First-principles data

## ZnIn2TeS3 (P2/m)
HSE06, with r2SCAN's spin-orbit correction results
calculated bandgap of the photodiode absorber: 1.55 eV

## silver aluminium sulfide (P3m1)
HSE06, with r2SCAN's spin-orbit correction results
calculated bandgap of the photodiode absorber: 2.84 eV

## two-layer pseudowollastonite (CaSiO3) (C2/c)
HSE06, without spin-orbit coupling results
calculated bandgap of the photodiode absorber: 6.54 eV

## orthorhombic calcium stannate
HSE06, with r2SCAN's spin-orbit correction results
calculated bandgap of the photodiode absorber: 4.19 eV

## α-zirconium molybdate
HSE06, with r2SCAN's spin-orbit correction results
calculated bandgap of the photodiode absorber: 4.46 eV

## Ba6BiP3 (P21/m)
HSE06, with r2SCAN's spin-orbit correction results
calculated bandgap of the photodiode absorber: 0.80 eV

## BaY2Si2O7F2 (P-1)
HSE06, with r2SCAN's spin-orbit correction results
calculated bandgap of the photodiode absorber: 6.93 eV

## PtTeBr2 (P-1)
HSE06, with r2SCAN's spin-orbit correction results
calculated bandgap of the photodiode absorber: 1.12 eV

## K2Sn2S5 (C2/c)
HSE06, with r2SCAN's spin-orbit correction results
calculated bandgap of the photodiode absorber: 2.40 eV

## Sr7ZrN6 (Pbcn)
HSE06, with r2SCAN's spin-orbit correction results
calculated bandgap of the photodiode absorber: 1.95 eV

## HfGe2O6 (C2/c), wavelength: 155, thickness: 2000, diameter: 50, bias: 3, gap: HSE06, bands: semilocal
HSE06, with r2SCAN's spin-orbit correction results
calculated bandgap of the photodiode absorber: 5.97 eV

## K4MgMo3O12 (P-1)
HSE06, with r2SCAN's spin-orbit correction results
calculated bandgap of the photodiode absorber: 5.87 eV

## AgZn2AlTe4 (I-42m)
HSE06, with r2SCAN's spin-orbit correction results
calculated bandgap of the photodiode absorber: 1.87 eV

## RhSbS (P213)
HSE06, with r2SCAN's spin-orbit correction results
calculated bandgap of the photodiode absorber: 1.46 eV

## ScSbSe3 (R3m)
HSE06, with r2SCAN's spin-orbit correction results
calculated bandgap of the photodiode absorber: 0.96 eV

## Mg2Cd3TeS4 (I-4m2)
HSE06, with r2SCAN's spin-orbit correction results
calculated bandgap of the photodiode absorber: 1.69 eV